| compound | case | functional | remark | result |
|---|---|---|---|---|
| HfO₂(001) (monoclinic, fluorinated, bridging F: 7.6 nm⁻²) | C atom (bonded to 3 H and C; C-C 1.53 Å) of intact adsorbed ZnEt2, coverage 0.95 per nm² | r2SCAN+rVV10 | one of several forms of this termination; the surface is metastable, as it has a lower form | shortest C–H bond length 1.09 Å; longest C–H bond 1.10 Å; z coordinate relative to the highest non-hydrogen atom of the slab without adsorbate 1.8 Å |
| F/AlN(0001) at θ = 0.75 F per surface Al | C atom (bonded to 3 H and C) of intact adsorbed EtSH, coverage 1.00 per nm² | r2SCAN+rVV10 | the slab has an unscreened polarization field; a bond of the surface opens | shortest C–H bond length 1.09 Å; longest C–H bond 1.11 Å; bonded C–C distance 1.52 Å; z coordinate relative to the highest non-hydrogen atom of the slab without adsorbate 0.6 Å |
| uncovered (110) face of tungsten | C atom (bonded to 3 H and C) of intact adsorbed BuNH2, coverage 0.88 per nm² | r2SCAN+rVV10 | - | shortest C–H bond length 1.09 Å; longest C–H bond 1.10 Å; bonded C–C distance 1.52 Å; z coordinate relative to the highest non-hydrogen atom of the slab without adsorbate 4.0 Å |
| Ru(0001) with one hcp-bound O atom per four top-layer Ru atoms (2×2 periodicity) | C atom (bonded to 3 H and C, and to Ru of the surface) of intact adsorbed Mo(NtBu)2(NMe2)2, coverage 0.57 per nm² | r2SCAN+rVV10 | - | shortest C–H bond length 1.09 Å; longest C–H bond 1.11 Å; bonded C–C distance 1.52 Å; r(C_ads–Ru_surf) 2.49 Å; z coordinate relative to the highest non-hydrogen atom of the slab without adsorbate 1.3 Å |
| uncovered (111) face of rhodium | C atom (in a molecule with no bond to the surface; bonded to 3 H and C; one of 3 alike) of intact adsorbed GaEt3, coverage 1.01 per nm² | r2SCAN+rVV10 | at best metastable, as a reacted form is lower | shortest C–H bond length 1.09 Å; longest C–H bond 1.10 Å; bonded C–C distance 1.52 Å; z coordinate relative to the highest non-hydrogen atom of the slab without adsorbate 3.3 Å |
| bare monoclinic ZrO2(-111) | C atom (bonded to 3 H and N; one of 2 alike) of intact adsorbed HNMe2, coverage 0.75 per nm² | r2SCAN+rVV10 | - | shortest C–H bond length 1.09 Å; longest C–H bond 1.10 Å; C–N bond length 1.47 Å; z coordinate relative to the highest non-hydrogen atom of the slab without adsorbate 2.1 Å |
| clean Ge(100)-p(2×2) with buckled dimers | C atom (bonded to 3 H and Al; one of 2 alike) of intact adsorbed AlMe3, coverage 0.78 per nm² | r2SCAN+rVV10 | at best metastable, as a reacted form is lower | shortest C–H bond length 1.09 Å; longest C–H bond 1.10 Å; C–Al bond length 1.95 Å; z coordinate relative to the highest non-hydrogen atom of the slab without adsorbate 1.3 Å |
| F–Si(100)(2×1) with one Si–F bond per dimer atom | C atom (bonded to 3 H and Al; C-Al 1.97 Å; one of 2 alike) of intact adsorbed AlMe3, coverage 0.85 per nm² | r2SCAN+rVV10 | at best metastable, as a reacted form is lower | shortest C–H bond length 1.09 Å; longest C–H bond 1.10 Å; z coordinate relative to the highest non-hydrogen atom of the slab without adsorbate 0.6 Å |